Simulation summary

La3Al4Ge2 (P-62m, No. 189); DFT (PBEsol); bulk modulus 73 GPa
Ta3W2Mo (P4/mmm, No. 123); hybrid DFT (HSE06); bulk modulus 253 GPa
VTi3C2N2 (P4/mmm, No. 123); SevenNet-0 (machine-learned potential); bulk modulus 299 GPa
ordered BeSe0.5S0.5 (Cmmm, No. 65); WC; bulk modulus 80 GPa